Formula	Symmetry	System	Method	Remark	Surface energy [J/m^2]	lab value
tetragonal Co₃NiPt₄(100) surface	P4/mmm, No. 123	-	r²SCAN	-	2.2	-
tetragonal AgAl₂SbSe₂(001) surface	I4̄m2, No. 119	-	r2SCAN+rVV10	may be polar	1.1	-
orthorhombic MnGeN₂(100) surface	Pna2₁, No. 33	-	r²SCAN	-	1.7	-
orthorhombic SiO₂(010) surface	Cmc2₁, No. 36	-	r2SCAN+rVV10	-	1.7	SiO2 (amorphous): mean surface energy = 0.259 J/m² (296 K, surface enthalpy, dried precipitated silica gel, heat of solution calorimetry)
Ta4Mn5CoAl2	C2/m	(100) surface	r²SCAN	-	2.7	-
rhombohedral BaIn₂Sb₂(101̄7) surface	R3̄m, No. 166	-	r2SCAN+rVV10	-	0.6	-
Ag2ScInTe4	I-4	(110) surface	r²SCAN	-	0.3	-
tetragonal Co₂SiO₄(101) surface	I4̄2d, No. 122	-	r²SCAN	-	1.1	-
tetragonal Fe₂Co₄AlSi(100) surface	P4/mmm, No. 123	-	r²SCAN	-	2.5	-
VPd6Sb	Fm-3m	(331) surface	r²SCAN	-	1.6	-
Mn2GaC	P63/mmc	(10-12) surface	r²SCAN	-	1.5	-
trigonal Hg₃Cd₄Te₆I₂(213̄0) surface	P3m1, No. 156	-	r2SCAN+rVV10	-	0.3	-
orthorhombic Ti₃BO(121) surface	Pnma, No. 62	-	PBEsol	-	2.6	-
rhombohedral La₂Rh₃Ge(011̄2) surface	R3̄m, No. 166	-	PBEsol	-	1.3	-
monoclinic InGaSnO₅(203̄) surface	P2/m, No. 10	-	r²SCAN	may be polar	1.1	-
rhombohedral NaSrI₃(101̄7) surface	R3̄, No. 148	-	r²SCAN	perhaps lowered by a distortion	0.1	-